compound & space group & case & method & remark & E$_{vac}$ − E$_{VBM}$ [eV] \\
\hline
SnPb3O4 & I4mm & sheet, 2 layers & rev-vdW-DF2 & doubtful & 3.7 \\